- PtSiS (Pbca): G0W0@r²SCAN smallest vertical gap minus band gap by single-shot GW on r2SCAN orbitals 0.16 eV